Within DFT-LDA, Cu14 Mn1 Sn1 (#123) (remark: doubtful: it includes the strain energy of another functional's geometry) is found to have a formation energy of 0.11 eV/atom.
Within DFT (PBEsol), Hg1 Mg3 Se5 Zn1 (#160) is found to have a hole mass (harmonic mean over directions) of 0.266 m_e.